Q: What does r2SCAN meta-GGA give for a neutral nickel vacancy defect (Vac_Ni) in YNi2Si in Pnma (Ni-rich limit)?
A: The unrelaxed formation energy is 1.46 eV and the change of net moment is 0.0 μB.

Q: What does r2SCAN meta-GGA give for a neutral magnesium vacancy defect (Vac_Mg) in Mg3CdO4 in Pmn2_1 (Wyckoff position 4b (0.25, 0.66, 0.0), in the Mg-rich limit)?
A: The unrelaxed formation energy is 9.95 eV and the change of net moment is 2 μB.